{"compound": "Sr2GaSbO6", "space_group": "R-3", "method": "HSE", "V/N [Å³ per atom]": 12.2}
{"compound": "Rb2K4O", "space_group": "P-6m2", "method": "r²SCAN", "V/N [Å³ per atom]": 68.1}
{"compound": "LiCa2In", "space_group": "Fm-3m", "method": "r²SCAN", "V/N [Å³ per atom]": 28.7}
{"compound": "ordered ZnTe0.5S0.5", "space_group": "I-42d", "method": "HSE", "V/N [Å³ per atom]": 24.1}